First-principles data

At the DFT-PBE level, the (11-20) surface of InGa2AlSb4 (R3m) (6.6 Å film) shows an IP of 4.7 eV.

According to HSE06+D4, a (10-10) slab of MgO (magnesium oxide) (about 12 Å thick, with Zn for the outermost Mg) has an IP of 6.6 eV.

At the DFT-HSE06 level, a two-dimensional structure of WSSe (P-3m1) (4 layers) shows an IP of 4.8 eV.

At the PBE+SOC level, the (110) surface of zinc-blende ZnSe (F-43m) (12.2 Å film) shows an IP of 5.6 eV. Experiment gives the (110) surface of ZnSe (F-43m) an ionisation energy of 6.82 eV ((110) face, photothreshold).

According to DFT-PBEsol, the (11-20) surface of InGaN2 (P3m1) (5.0 Å film) has an IP of 5.3 eV.

At the r2SCAN+rVV10 level, a two-dimensional structure of BiSbS₃ (C2/m) (2 layers) shows an IP of 6.0 eV.

At the DFT (LDA) level, the (100) face of Te₈Se (C2) (14.8 Å film) shows an IP of 5.0 eV.

At the revPBE level, the (11-20) surface of Y2CH2 (P-3m1) (3.6 Å film) shows an IP of 2.4 eV.